First-principles data

Q: What does mBEEF give for O substituting for Se in α-GeSe (space group Pnma) (1 in 16) (remark: doubtful: it includes the strain energy of another functional's geometry)?
A: The substitution energy is -1.56 eV.

Task: estimate the MACE-MPA-0 (machine-learned potential) result for a Zn substitutional on Ga (4-fold site) in AlGa3Ir4Ca2 (space group P-4m2) (1 in 12).
Answer: substitution energy 0.69 eV

Q: What does r2SCAN+rVV10+SOC give for a Sn substitutional on S (site 1 of 3) in wurtzite-stannite HgCu2SiS4 (1 in 16) (remark: doubtful: it includes the strain energy of another functional's geometry)?
A: The substitution energy is 2.61 eV.

Task: estimate the HSE06 result for a Sn substitutional on In in InZr2C (space group R-3m) (1 in 7).
Answer: substitution energy -0.37 eV

Q: What does HSE06 give for a Mn substitutional on vanadium in VMgO3 (space group Cmcm) (1 in 8)?
A: The substitution energy is 4.59 eV.

Q: What does r2SCAN+D4 give for an I substitutional on Se in Zn3SSeTe (space group Imm2) (1 in 5)?
A: The substitution energy is 2.10 eV.

Q: What does PET-MAD-S 1.6 (machine-learned potential) give for an I substitutional on Te (site 2 of 3) in ZnCd2Te3 (space group Cc) (1 in 18)?
A: The substitution energy is 0.15 eV.

Q: What does MS0 give for a Si substitutional on Al in Al2CaSe4 (space group Cccm) (1 in 12) (remark: doubtful: it includes the strain energy of another functional's geometry)?
A: The substitution energy is 3.24 eV.

Task: estimate the r²SCAN result for a Bi substitutional on Te (site 1 of 2) in ZrAg2RbCsTe4 (space group P2) (1 in 16).
Answer: substitution energy 2.02 eV

Q: What does PBEsol give for Ga substituting for Sn in SiSn (space group Pmna) (1 in 16)?
A: The substitution energy is -0.35 eV.

Task: estimate the PBEsol result for a Pt substitutional on Au (3-fold site) in Al2Au4Sr3 (space group C2/m) (1 in 12).
Answer: substitution energy -0.51 eV

Q: What does PET-OMat-S (machine-learned potential) give for Ba substituting for Ca in CaTi2O4 (space group Cmcm) (1 in 6)?
A: The substitution energy is 2.10 eV.

Task: estimate the LDA result for a Se substitutional on Zn in chalcopyrite ZnGeP2 (1 in 8) (remark: doubtful: it includes the strain energy of another functional's geometry).
Answer: substitution energy 2.73 eV

Task: estimate the r²SCAN result for a Pt substitutional on Pd in In5PdZr (space group P4/mmm) (1 in 4).
Answer: substitution energy -0.14 eV

Q: What does LDA give for an I substitutional on Se (next to 3 Cd and 1 Zn) in ZnCd3Se2Te2 (space group Pm) (1 in 8) (remark: doubtful: it includes the strain energy of another functional's geometry)?
A: The substitution energy is 0.81 eV.

Task: estimate the r2SCAN+SOC result for an Au substitutional on Ir (site 2 of 4) in InIr8La3 (space group Cm) (1 in 24) (remark: doubtful: it includes the strain energy of another functional's geometry).
Answer: substitution energy -0.28 eV

Task: estimate the SevenNet-0 (machine-learned potential) result for a Sb substitutional on Si in monoclinic Cu2SiS3 (space group Cc) (1 in 6).
Answer: substitution energy 1.28 eV

Q: What does mBEEF give for an As substitutional on S in Zn3CdS2Te2 (space group P-4m2) (1 in 8) (remark: doubtful: it includes the strain energy of another functional's geometry)?
A: The substitution energy is 2.03 eV.

Task: estimate the SCAN+rVV10 result for a W substitutional on Ta (site 2 of 2) in NbTaHfC3 (space group P4mm) (1 in 8) (remark: doubtful: it includes the strain energy of another functional's geometry).
Answer: substitution energy 1.94 eV

Q: What does PBEsol give for Hg substituting for Zn in stannite Cu2ZnSiTe4 (space group I-42m) (1 in 4)?
A: The substitution energy is 0.48 eV.

Q: What does PET-MAD-S 1.6+D3(BJ) (machine-learned potential) give for a B substitutional on Te (site 3 of 3) in alpha-As2Te3 (1 in 18)?
A: The substitution energy is 2.34 eV.

Task: estimate the r²SCAN result for a Cd substitutional on Zn in ZnMg2O3 (space group P4_2/mmc) (1 in 8).
Answer: substitution energy 1.07 eV

Task: estimate the PBEsol result for a Si substitutional on Al in antiperovskite AlSm3C (1 in 8).
Answer: substitution energy -0.68 eV

Task: estimate the PBEsol result for a Zn substitutional on Ga in AlGa2Ni3 (space group P-3m1) (1 in 12).
Answer: substitution energy 0.22 eV

Task: estimate the r²SCAN result for an As substitutional on Si in V5Si3 (space group P6_3/mcm) (1 in 12).
Answer: substitution energy 0.15 eV

Task: estimate the r²SCAN result for a Ra substitutional on La (6-fold site) in AgLa3O6 (space group P2/m) (1 in 12).
Answer: substitution energy 5.29 eV

Task: estimate the HSE06 result for Cd substituting for Bi (5-fold site) in Ba2SrPd4Bi3 (space group C222) (1 in 9).
Answer: substitution energy 0.61 eV

Q: What does HSE06 give for a C substitutional on B (next to 4 As) in B4PAs2Sb (space group R3m) (1 in 16)?
A: The substitution energy is 3.20 eV.

Q: What does SOGGA give for a Ti substitutional on vanadium in VHfF6 (space group Fm-3m) (1 in 4) (remark: doubtful: it includes the strain energy of another functional's geometry)?
A: The substitution energy is -0.12 eV.

Task: estimate the PBEsol result for P substituting for In in AgInSe2 (space group R-3m) (1 in 7) (remark: doubtful: this method may have relaxed the cell to another structure than the given one).
Answer: substitution energy 1.29 eV

Task: estimate the PBEsol result for Se substituting for O in 2H-CuAlO2 (space group P63/mmc) (1 in 16).
Answer: substitution energy 5.69 eV

Task: estimate the r2SCAN+SOC result for a Sb substitutional on Si in CsCl-type FeSi (1 in 16).
Answer: substitution energy 4.18 eV